Na2ZnSnS4 (I-42m, tetragonal) | DFT (PBEsol) | me*: 0.25 m₀
KAuI2 (C2/m) | DFT (r2SCAN) | me*: 0.36 m₀
MgZnPb2Br8 (C2/m) | vdW-DF-cx+U | me*: 0.56 m₀
SrPtSO6 (P312) | DFT-LDA (remark: doubtful) | me*: 3.46 m₀
Zn4SSe2Te (Pmm2, orthorhombic) | DFT-LDA | me*: 0.09 m₀
LiSb3O4F2 (Amm2) | DFT (r2SCAN) (remark: doubtful) | me*: 0.67 m₀
CsMgH2F (P4/mmm, tetragonal) | DFT (PBEsol) | me*: 0.38 m₀
Ca2CdZnSe4 (R3m) | DFT (r2SCAN) | me*: 0.18 m₀
SnSi5 (I-4m2, tetragonal) | DFT (r2SCAN) | me*: 0.28 m₀
SrSnS3 (C2/m, monoclinic) | DFT (r2SCAN) | me*: 0.71 m₀
Hg2Zn4TeSSe4 (C2, monoclinic) | DFT (PBEsol) | me*: 0.04 m₀
MgBeZn2S4 (R3m, rhombohedral) | DFT (PBEsol) | me*: 0.22 m₀
SrCa2Sb2 (P-3m1) | DFT-LDA | me*: 0.53 m₀
BeCdSnSiP4 (I-4, tetragonal) | DFT-LDA | me*: 0.30 m₀
AgCuCdSiSe4 (I-4, tetragonal) | SCAN+rVV10 | me*: 0.09 m₀
Cd5ZnS2Te4 (P3m1, trigonal) | AM05 (remark: doubtful: the gap is so narrow that the bands may be inverted) | me*: 0.07 m₀
Zn3CdSeS2Te (Cm, monoclinic) | DFT (r2SCAN) | me*: 0.16 m₀
Y4SeS5 (P-1, triclinic) | DFT (PBEsol) (remark: doubtful) | me*: 0.42 m₀
SnHgSe2 (P63mc, hexagonal) | TASK | me*: 0.25 m₀
Ga2Al4Sb3As3 (Pmm2, orthorhombic) | TASK | me*: 0.19 m₀
CsKCa2P2 (P4mm) | DFT (r2SCAN) | me*: 0.32 m₀
CsNaS (P63/mmc, hexagonal) | TASK | me*: 0.44 m₀
LiGaSSe (I212121, orthorhombic) | DFT (r2SCAN) | me*: 0.32 m₀
CaCdBi2S4Br2 (C2/m, monoclinic) | DFT (PBEsol) (remark: doubtful) | me*: 0.37 m₀